First-principles data

r²SCAN ΔSCF gives a Ga atom (neighbours O at 1.81, 1.84 and 1.92 Å; H at 1.64 Å; nearest metal Zn at 3.05 Å; 1.64 Å from the defect) at an O vacancy holding two H (charge 0; as two H on metals; the missing O was bonded to 1 In, 1 Ga and 2 Zn; nearest metals Ga at 1.9 Å, Zn at 2.2 Å, In at 2.4 Å, Zn at 2.5 Å and Ga at 3.5 Å) in amorphous phase of InGaZnO4 (3 K/ps quench) (remark: not checked against measurements; a learned potential made the glass) a Ga 2p XPS binding energy shift vs. the mean over Ga atoms in the defect-free film of -0.04 eV.